When orthorhombic BeSiN2 [Pna21] (+0.8% biaxial strain in the (001) plane) is calculated with r²SCAN, the static dielectric constant is 8.6.
We ran DFT-LDA on hexagonal PtCuAl2 [P-6m2] (remark: doubtful) and found that its mean Fermi velocity is 6.878 10⁵ m/s.
We ran LAK on tetragonal Mg2AgPtSb2 [P-4m2] and found that its volume is 22.8 Å³ per atom.
We ran PET-OMat-S (machine-learned potential) on triclinic Mn8FeCoGa2 [P-1] and found that its transverse speed of sound in a polycrystal is 2.748 km/s and its elastic Debye temperature is 396.8 K.
We ran HISS on cubic Sc3Pb [Pm-3m] (remark: without LO-TO splitting) and found that its highest zone-center phonon is 197 cm⁻¹.
When orthorhombic ScIn2AlN4 [Pmm2] is calculated with r²SCAN, the electron effective mass is 0.18 electron masses.
We ran r²SCAN on rhombohedral Ta2W3Ge [R-3m] and found that its density of states within about 0.2 eV of the Fermi level is 0.221 states/eV per atom, its Drude plasma energy (mean over directions) is 2.846 eV, its Drude plasma energy (in the basal plane) is 2.716 eV, its Drude plasma energy (along c) is 3.091 eV, its resistivity times mean free path, ρλ (mean over directions) is 35.78 10⁻¹⁶ Ω m² and its resistivity times mean free path, ρλ (in the basal plane) is 38.87 10⁻¹⁶ Ω m².
We ran MS0 on CsCl-type RuSi [Pm-3m] and found that its volume is 12.3 Å³ per atom.